DFT results

Q: What does r2SCAN+rVV10 give for Cs6Ba2Pd (P-3m1)?
A: The modulus of elasticity in shear is 1 GPa and the modulus of elasticity is 3 GPa.